Computed values

AlCr3N2 [P63/mmc] | LDA | density of states within about 0.4 eV of the Fermi level 1.024 states/eV per atom | spin polarisation near the Fermi level 36.16 % | largest spin moment on one atom 2.069 μB